crystal & space group & case & functional & result \\
\hline
scheelite-type VYO$_{4}$ & - & (114) face & r2SCAN meta-GGA & surface energy per unit area 1.00 J m⁻² \\
AlTlO$_{2}$ & Fd-3m, cubic & - & r2SCAN meta-GGA & shear elastic modulus 37 GPa; Young's modulus 101 GPa \\